DFT results

Crystal & Symmetry & System & Functional & Result & lab value \\
\hline
AgCuS$_{2}$ & P2$_{1}$/c & ε$_{biax}$ = +2.4% in the (001) plane & PBE & lattice constant a 5.711 Å; length of lattice vector b 4.879 Å; cell parameter along the c axis 5.979 Å; ρ$_{calc}$ 4.820 g/cm³; ⟨d$_{NN}$⟩ 2.329 Å; shortest bond length from Ag to its first coordination sphere 2.466 Å & - \\
Tl$_{2}$Y$_{2}$S$_{3}$O & Pm & ε$_{biax}$ = -1% in the (001) plane & PBEsol & lattice constant a 6.563 Å; length of lattice vector b 3.766 Å; cell parameter along the c axis 7.877 Å; ρ$_{calc}$ 6.217 g/cm³; ⟨d$_{NN}$⟩ 2.586 Å; shortest bond length from Y to its first coordination sphere 2.168 Å & - \\
rhombohedral graphite (C) & R-3m & - & rev-vdW-DF2 & lattice constant a 2.466 Å; cell parameter along the c axis 9.975 Å; ρ$_{calc}$ 2.279 g/cm³; ⟨d$_{NN}$⟩ 1.424 Å; shortest bond length from C to its first coordination sphere 1.424 Å; distance from C to its farthest first-shell neighbor 1.424 Å & a = 2.461, c = 10.061 Å (graphite β, rhombohedral, hexagonal axes); C (hexagonal, P63/mmc): density 2.25 g/cm³ (293 K) \\
Gd$_{2}$Zr$_{3}$Ge$_{3}$ & Amm2 & - & PBE+U & lattice constant a 5.865 Å; length of lattice vector b 14.55 Å; cell parameter along the c axis 8.301 Å & - \\
NbMo$_{3}$Se$_{8}$ & Pmm2 & - & r2SCAN+D3(BJ) & lattice constant a 3.345 Å; length of lattice vector b 12.86 Å; cell parameter along the c axis 5.794 Å; ρ$_{calc}$ 6.748 g/cm³; ⟨d$_{NN}$⟩ 2.537 Å; shortest bond length from Mo to its first coordination sphere 2.533 Å & - \\
1T-PdTe$_{2}$ & - & - & PBEsol & lattice constant a 4.039 Å; cell parameter along the c axis 5.074 Å; ρ$_{calc}$ 8.377 g/cm³; ⟨d$_{NN}$⟩ 2.697 Å; shortest bond length from Pd to its first coordination sphere 2.697 Å; distance from Pd to its farthest first-shell neighbor 2.697 Å & a = 4.037, c = 5.132 Å (merenskyite), density 8.29 g/cm³ (CdI2 type, polycrystal) \\
Pb3S2Se & P-3m1 & +1.5% uniaxial strain along [0001] & PBEsol & lattice constant a 4.199 Å; cell parameter along the c axis 10.49 Å; ρ$_{calc}$ 7.929 g/cm³; ⟨d$_{NN}$⟩ 2.976 Å; shortest bond length from Pb to its first coordination sphere 2.962 Å; distance from Pb to its farthest first-shell neighbor 3.042 Å & - \\
NiAl$_{2}$ & C2/m & - & PBEsol & lattice constant a 12.80 Å; length of lattice vector b 2.837 Å; cell parameter along the c axis 4.445 Å; ρ$_{calc}$ 4.720 g/cm³; ⟨d$_{NN}$⟩ 2.478 Å; β (conventional cell) 100.9 ° & - \\
WSSe & P-6m2 & +2.4% biaxial strain in the (0001) plane & PBE+D3(BJ) & lattice constant a 3.290 Å; cell parameter along the c axis 24.68 Å; ρ$_{calc}$ 8.466 g/cm³; ⟨d$_{NN}$⟩ 2.477 Å; shortest bond length from Se to its first coordination sphere 2.535 Å; distance from Se to its farthest first-shell neighbor 2.543 Å & - \\
Pt$_{3}$VO$_{4}$F$_{3}$ & R3 & - & PBE+U & lattice constant a 10.96 Å; cell parameter along the c axis 5.314 Å & - \\
ordered Si$_{0.5}$Sn$_{0.5}$O$_{2}$ & Cmmm & - & PBEsol & lattice constant a 6.275 Å; length of lattice vector b 6.437 Å; cell parameter along the c axis 2.956 Å; ρ$_{calc}$ 5.862 g/cm³; ⟨d$_{NN}$⟩ 1.839 Å & - \\
BaEu2MoO6 & Fm-3m & - & PBE+U & lattice constant a 8.800 Å & - \\
HfZr3Se8 & P-3m1 & +0.8% biaxial strain in the (0001) plane & PBE+D3(BJ) & lattice constant a 7.528 Å; cell parameter along the c axis 6.027 Å; ρ$_{calc}$ 6.084 g/cm³; ⟨d$_{NN}$⟩ 2.681 Å; shortest bond length from Hf to its first coordination sphere 2.675 Å; distance from Hf to its farthest first-shell neighbor 2.675 Å & - \\
Ba$_{2}$SrTi$_{3}$O$_{9}$ & Cmmm & uniaxial strain ∥ [100]: +2.4% & r2SCAN & lattice constant a 5.753 Å; length of lattice vector b 16.77 Å; cell parameter along the c axis 3.942 Å; ρ$_{calc}$ 5.672 g/cm³; ⟨d$_{NN}$⟩ 2.145 Å; shortest bond length from Ti to its first coordination sphere 1.971 Å & - \\
Cd$_{4}$HfSnO$_{8}$ & P2/m & ε$_{biax}$ = -1% in the (010) plane & PBE & lattice constant a 5.554 Å; length of lattice vector b 3.261 Å; cell parameter along the c axis 10.19 Å; ρ$_{calc}$ 7.871 g/cm³; ⟨d$_{NN}$⟩ 2.144 Å; shortest bond length from Cd to its first coordination sphere 2.246 Å & - \\
Pt$_{2}$CuAl$_{6}$ & P$\bar{3}$m1 & - & r2SCAN & lattice constant a 4.110 Å; cell parameter along the c axis 10.27 Å; ρ$_{calc}$ 6.807 g/cm³; ⟨d$_{NN}$⟩ 2.521 Å; shortest bond length from Al to its first coordination sphere 2.501 Å; distance from Al to its farthest first-shell neighbor 2.993 Å & - \\